First-principles data

Formula  Space group  Functional  Formation energy per atom [eV atom⁻¹]
YIr3Si2  P6/mmm  LDA  -0.96
In4NAsP2  P3m1  r²SCAN  -0.16